DFT results

At the HSE06 level, intermetallic Pt3Ni4Al7 (P4/mmm, tetragonal) shows a bulk modulus K of 181 GPa.

At the MACE-MPA-0 (machine-learned potential) level, intermetallic TaNbCo (Fmmm, orthorhombic) shows a bulk modulus K of 239 GPa.